Simulation summary

At the r2SCAN+rVV10 level, a free-standing (110) slab of tetragonal (P42/nmc) HfO₂ with 6 cation layers (indexed on a 3.6 × 3.6 × 5.2 Å cell, with 4 H2O taken up on each face per 26 Å² cell) (remark: not checked against measurements) shows an effective coordination number in cation layer 1 (counted from the surface, mean of both faces) of 7.8, an effective coordination number in cation layer 2 (counted from the surface, mean of both faces) of 6.3 and an effective coordination number in cation layer 3 (counted from the surface, mean of both faces) of 6.9.

At the r2SCAN+rVV10 level, an unsupported 6-cation-layer Hf₀.₅Zr₀.₅O₂ (100) slab cleaved from the centrosymmetric orthorhombic Pbcn phase (indexed on a 4.9 × 5.7 × 5.2 Å cell, Hf and Zr in alternate planes, bare) (remark: not checked against measurements) shows an effective coordination number in cation layer 1 (counted from the surface, mean of both faces) of 4.7, an effective coordination number in cation layer 2 (counted from the surface, mean of both faces) of 5.9 and an effective coordination number in cation layer 3 (counted from the surface, mean of both faces) of 5.9.